Simulation summary

r²SCAN gives Sr2EuTl3 (P4/mmm) a worst-axis ρ_0λ of 17.1 ×10⁻¹⁶ Ω m².